Calculations on the reaction 27/4 CoSi2(s) + Co(CO)3(NO)(g) → 1/4 Si3N4(s) + 31/4 CoSi(s) + 2 SiO2(s) + 3 SiC(s) with RPBE//rev-vdW-DF2 (remark: this method missed its lab check, putting depositions too far uphill) yield an electronic reaction energy of -12.98 eV, a reaction free energy with each gas at 1 bar (200 °C) of -11.04 eV, a reaction free energy with each gas at 1 bar (300 °C) of -10.65 eV and a reaction free energy with each gas at 1 bar (400 °C) of -10.26 eV.